Task: estimate the r²SCAN+rVV10 with PBEsol's Born charges and ε∞ result for (Nd, Al) co-substituted perovskite CaTiO3 (2 Nd on Ca sites and 2 Al on Ti sites per 8 formula units) (one SQS cell, fully relaxed to zero stress, Pm symmetry, pseudocubic axes with a ≤ b ≤ c, single domain at 0 K, constant strain) (remark: this method missed its lab check; the perovskite cell's tilts and polarity may come from its cation order; functionals disagree over twofold along one direction; the cell is polar, so this may be a frozen ferroelectric's response; r2SCAN+rVV10 overestimates undoped CaTiO3's permittivity).
Answer: avg. static dielectric constant κ 123, static εr (E ∥ a) 215, εb(0) 61.7 and static εr along c 92.9

Task: estimate the PBEsol with a finer k-mesh on r²SCAN+rVV10 geometries result for the HfN/o-ZrO2/HfN stack in short circuit ((001)-oriented Pca2_1 film, N-terminated (111) electrodes) (d = 8 cation planes, B1-phase HfN strained to be commensurate with the film, one domain, abrupt junctions, P referred to the cubic fluorite parent phase) (remark: the same calculation in r2SCAN+rVV10 missed its lab check; an electrode reconstructed; includes any change in the interface's bonding).
Answer: ΔφBn on switching P from pointing toward the electrode to pointing away from it -0.18 eV

Q: What does rev-vdW-DF2 give for Rh(CF3C(O)CC(CF3)O)(CO)2* → Rh(CO)2* + CF3C(O)CC(CF3)O* on Rh(100) (remark: this method missed its lab check; only an estimate, as no saddle converged)?
A: The forward barrier Ea,fwd, referenced to the adsorbed reactant is 0.56 eV.

Q: What does PBEsol on HSE06 geometries give for interstitial H (charge +1; 1.5 Å into the amorphous Al2O3 from the interface; nearest its centre are H at 0.0 Å, O at 1.0 Å and O at 1.8 Å) in a stack of Al2O3-on-silicon system with (001) substrate orientation (remark: atoms' shifts narrowly missed their lab check; one small model of the interface)?
A: The defect-induced initial-state O 1s CLS of a single atom at 1.0 Å from the centre of the defect is 3.20 eV, the defect-induced initial-state O 1s CLS of a single atom at 1.8 Å from the centre of the defect is 1.01 eV, the defect-induced initial-state Al 2p CLS of a single atom at 2.3 Å from the centre of the defect is 1.24 eV, the defect-induced initial-state Al 2p CLS of a single atom at 2.5 Å from the centre of the defect is 1.41 eV, the defect-induced initial-state O 1s CLS of a single atom at 2.8 Å from the centre of the defect is 0.55 eV and the defect-induced initial-state Al 2p CLS of a single atom at 2.8 Å from the centre of the defect is 0.66 eV.